In3NPAs [P3m1]
functional: LDA
E_form: -0.07 eV atom⁻¹

wurtzite ZnO [P63mc], +2.4% uniaxial strain along [0001]
functional: HSEsol
calculated minimum direct band gap: 2.235 eV
experiment: unstrained ZnO (P63mc): band gap 3.3 eV (298 K)

GeSiS2Se2 [C2], uniaxial strain ε = +1% along [001]
functional: LDA
CBM effective mass: 0.50 m₀

RhCo [P-6m2]
functional: PBE
remark: doubtful: it includes the strain energy of another functional's geometry
E_form: 0.07 eV atom⁻¹

Sr2NbGaO6 [Fm-3m]
functional: PBE+rVV10L
remark: doubtful: it includes the strain energy of another functional's geometry
E_form: -2.72 eV atom⁻¹

PbTi2SnO6 [P4/mmm]
functional: PBE
cell volume per atom: 12.4 Å3/atom

hexagonal K3Bi [P63/mmc], keeping the K3Sb lattice
functional: PBE
remark: without LO-TO splitting
maximum zone-center phonon frequency (no LO-TO splitting): 131 1/cm

CaAl2SnO6 [R32], under an applied pressure of 7.5 GPa
functional: PBEsol
calculated minimum direct band gap: 1.282 eV

AlBN2 [P-4m2], +2% biaxial strain in (100), no Poisson relaxation
functional: GW (G0W0@PBE)
calculated minimum direct band gap: 4.337 eV

MnIn2TiO6 [P-6m2], uniaxial strain ε = -3% along [11-20]
functional: LDA
net magnetization: 0.35 μB per atom

TiNiAl2 [Pmc21], biaxial ε∥ = +3%, (100) plane
functional: r2SCAN
calculated Eg: 0.00 eV

Cu2ZrBi2 [P-3m1]
functional: revPBE
density of states within about 0.2 eV of the Fermi energy: 0.415 states/eV per atom

FeNi2TeO6 [R3], biaxial ε∥ = -2%, (0001) plane
functional: PET-OMat-S (machine-learned potential)
remark: not the ground state
E_strain: 8.647 meV per atom
mean in-plane stress (negative in compression): -6.349 GPa

SrGaAl2Si [P-3m1], uniaxial strain ε = -2% along [1-100]
functional: PET-MAD-S 1.6 (machine-learned potential)
E_strain: 2.144 meV per atom
uniaxial stress σ (positive in tension): -1.418 GPa

La5AlO9 [P3m1]
functional: SevenNet-l3i5 (machine-learned potential)
cell volume per atom: 15.5 Å3/atom

Li4Au2GaPb [R3m]
functional: PBEsol
cell volume per atom: 16.5 Å3/atom

Ti3CuAl2 [P2/m], biaxial ε∥ = +1%, (001) plane
functional: EAM (force field)
E_strain: 1.721 meV per atom
mean in-plane stress (negative in compression): 1.632 GPa

Ga5P2As2Sb [R3m]
functional: LDA
E_form: -0.27 eV atom⁻¹

Mg2TlGa [F-43m]
functional: PBE
E_form: 0.05 eV atom⁻¹

NaCl-type SnSe, biaxial ε∥ = -1.2%, (110) plane
functional: PBE
E_strain: 2.473 meV per atom
mean in-plane stress (negative in compression): -1.189 GPa

GeSiO4 [Cmmm]
functional: GW (G0W0@PBEsol)
calculated Eg: 5.57 eV

SnGe3Si8 [P3m1], biaxial ε∥ = +1.2%, (0001) plane
functional: PBEsol
lattice constant a: 3.977 angstrom
unit-cell edge length c: 19.45 angstrom
mass density: 3.499 g/cm3
average nearest-neighbour interatomic distance: 2.407 angstrom
smallest first-neighbour distance of silicon: 2.357 angstrom
maximum first-shell bond length around silicon: 2.594 angstrom

TaGe2Sb [R3m]
functional: r2SCAN
mass density: 8.958 g/cm3
average nearest-neighbour interatomic distance: 2.646 angstrom
lattice constant a: 3.727 angstrom
unit-cell edge length c: 20.71 angstrom
average Ta-site bond length (7 nearest neighbors): 2.767 angstrom

GaAlPSb [Pmm2], +2% biaxial strain in (010), no Poisson relaxation
functional: r2SCAN
E_strain: 9.708 meV per atom
mean in-plane stress (negative in compression): 3.038 GPa